Computed values

r2SCAN meta-GGA gives KNa2FeH6 [P-1] an electron effective mass of 5.20 m_e.